We ran RPBE ΔSCF on r2SCAN+rVV10 geometries on a surface Ru atom (bonded to 6 Al and 4 Ru, and to N of the adsorbate; 0.2 Å above the adsorbate-free surface's top heavy atom) beside intact adsorbed NMe3 on bare RuAl(110) (coverage 1.00 per nm²) (remark: its lab check passed, but had no case like this) and found that its core-level Ru 3d5/2 binding-energy shift (relative to the substrate's own line) is 0.16 eV.